Crystal, Space group, Method, Remark, Result
SiGeN2O, P1, r²SCAN, -, density ρ 3.936 g/cm³; mean distance to the closest neighbouring atom 1.702 angstrom; lattice parameter a 5.278 angstrom; length of lattice vector b 5.452 angstrom; unit cell dimension c 5.678 angstrom; mean bond length at the Ge site for 4-fold coordination 1.816 angstrom
Sn3CuO4, Amm2, MACE-MPA-0 (machine-learned potential), doubtful: it includes the strain energy of another functional's geometry, ΔEf -1.2 eV atom⁻¹